Crystal & Symmetry & System & Functional & Remark & Result \\
\hline
Ba3Sn2P4 & P21/c & interstitial hydrogen atom & DD-RSH-CAM & - & (+/-) level relative to the valence band maximum 1.23 eV; (+/-) level's depth below the conduction band minimum 0.20 eV \\
Cu2CdGeSe2S2 & C2 & cadmium-site lithium & HSE06 & - & (0/-) level relative to the valence band maximum 0.05 eV; (0/-) level's depth below the conduction band minimum 1.15 eV \\
AlVO4 & P-1 & aluminum self-interstitial & r2SCAN with HSE06 band edges & - & (3+/2+) level relative to the valence band maximum 1.75 eV; (3+/2+) level's depth below the conduction band minimum 2.97 eV; (2+/+) level relative to the valence band maximum 3.13 eV; (2+/+) level's depth below the conduction band minimum 1.59 eV; (+/0) level relative to the valence band maximum 3.50 eV; (+/0) level's depth below the conduction band minimum 1.21 eV \\
Ga7AlO12 & P-1 & gallium-site silicon, 2i Wyckoff site with reduced coordinates (0.09, 0.09, 0.7) & HSE06 & - & (+/0) level relative to the valence band maximum 4.34 eV; (+/0) level's depth below the conduction band minimum 0.04 eV \\
monoclinic CaGa2O4 & - & gallium-site silicon, on the 4e position, fractional coordinates 0.29, 0.61, 0.62 & HSE06 & - & (+/0) level relative to the valence band maximum 4.83 eV; (+/0) level's depth below the conduction band minimum 0.05 eV \\
Li2MgSi & P-43m & lithium-on-magnesium antisite, crystallographic site 3c, frac. coords. [0, 0.5, 0.5] & HSE06 & - & (0/-) level relative to the valence band maximum 0.00 eV; (0/-) level's depth below the conduction band minimum 0.49 eV \\
alpha-quartz SiO2 & P3221 & N on O's site next to N on O's site & PBE0 & the host may rearrange around N_O–N_O(+3); N_O–N_O(+3) may not be converged; the host may rearrange around N_O–N_O(+2) & (3+/2+) level relative to the valence band maximum 1.09 eV \\
In3GaO6 & Ia-3 & Si on Ga's site & HSE06 & further charges may be stable & (+/0) level relative to the valence band maximum 2.72 eV; (+/0) level's depth below the conduction band minimum 0.02 eV \\
NaSn2(PO4)3 & R-3c & Mg on Na's site & r2SCAN with HSE06 band edges & - & (+/-) level relative to the valence band maximum 4.00 eV; (+/-) level's depth below the conduction band minimum 1.36 eV \\
WMoSe4 & P-6m2 & tungsten-site rhenium & r2SCAN+rVV10 with HSE06 band edges & - & (+/0) level relative to the valence band maximum 1.07 eV; (+/0) level's depth below the conduction band minimum 0.35 eV \\
Ca4Bi2O & I4/mmm & interstitial hydrogen atom & r2SCAN+rVV10 with HSE06 band edges & - & (+/-) level relative to the valence band maximum 0.29 eV; (+/-) level's depth below the conduction band minimum 1.14 eV \\
BaSr2GaO4F & I4/mcm & vacancy on the barium sublattice & r2SCAN with HSE06 band edges & - & (-/2-) level relative to the valence band maximum 1.42 eV; (-/2-) level's depth below the conduction band minimum 4.31 eV \\
Ba2SrTeO6 & R-3 & strontium-site lithium & HSE06 & - & (+/0) level relative to the valence band maximum 0.66 eV; (+/0) level's depth below the conduction band minimum 4.61 eV; (0/-) level relative to the valence band maximum 0.67 eV; (0/-) level's depth below the conduction band minimum 4.61 eV \\
argutite (GeO2) & - & interstitial hydrogen atom & HSE06 & - & (+/0) level relative to the valence band maximum 3.74 eV; (+/0) level's depth below the conduction band minimum 0.02 eV \\
columbite-type MgV2O6 & Pbcn & F on O's site, site 8d at 0.1 0.4 0.05 & HSE06 & further charges may be stable & (+/0) level relative to the valence band maximum 2.24 eV; (+/0) level's depth below the conduction band minimum 1.32 eV \\
Ge2TeSe & R3m & interstitial hydrogen atom & DD-RSH-CAM & - & (0/-) level relative to the valence band maximum 0.01 eV; (0/-) level's depth below the conduction band minimum 0.35 eV \\
SnGeS3 & P21/c & Sn vacancy & r2SCAN+rVV10 with HSE06 band edges & further charges may be stable & (2+/0) level relative to the valence band maximum 0.18 eV; (2+/0) level's depth below the conduction band minimum 1.99 eV; (-/2-) level relative to the valence band maximum 0.46 eV; (-/2-) level's depth below the conduction band minimum 1.70 eV \\
CaIr2P2 & P3221 & phosphorus-site sulfur & r2SCAN with HSE06 band edges & - & (+/-) level relative to the valence band maximum 0.59 eV; (+/-) level's depth below the conduction band minimum 0.13 eV \\
Li5La5Si4N12 & P-4b2 & silicon-site phosphorus & r2SCAN with HSE06 band edges & - & (+/0) level relative to the valence band maximum 3.48 eV; (+/0) level's depth below the conduction band minimum 0.06 eV \\
SrSnSi3O9 & P-6c2 & vacancy on the oxygen sublattice, 6k site at (0.42, 0.29, 0.25) & r2SCAN with HSE06 band edges & further charges may be stable & (2+/0) level relative to the valence band maximum 2.53 eV; (2+/0) level's depth below the conduction band minimum 3.20 eV \\
3C-SiC & F-43m & silicon-site magnesium & HSE06 & - & (+/0) level relative to the valence band maximum 0.44 eV; (+/0) level's depth below the conduction band minimum 1.79 eV; (0/-) level relative to the valence band maximum 0.88 eV; (0/-) level's depth below the conduction band minimum 1.35 eV; (-/2-) level relative to the valence band maximum 1.28 eV; (-/2-) level's depth below the conduction band minimum 0.95 eV \\
c-Si & - & interstitial fluorine atom & r2SCAN with HSE06 band edges & - & (+/-) level relative to the valence band maximum 0.88 eV; (+/-) level's depth below the conduction band minimum 0.27 eV \\
w-AlN & - & aluminum-site calcium adjacent to aluminum-site calcium & HSE06 & - & (2+/+) level relative to the valence band maximum 0.08 eV; (2+/+) level's depth below the conduction band minimum 5.52 eV; (+/0) level relative to the valence band maximum 0.56 eV; (+/0) level's depth below the conduction band minimum 5.04 eV; (0/-) level relative to the valence band maximum 1.01 eV; (0/-) level's depth below the conduction band minimum 4.59 eV \\
fluorite CaF2 & - & calcium-site yttrium adjacent to fluorine-site oxygen & r2SCAN & the host may rearrange around O_F–Y_Ca(+2) & (2+/+) level relative to the valence band maximum 0.44 eV \\